First-principles data

DFT-r2SCAN gives monoclinic CaGe2O5 ((001)-plane biaxial strain: +1%) (remark: without LO-TO splitting) a highest-frequency Γ mode without LO–TO splitting of 867 cm^-1.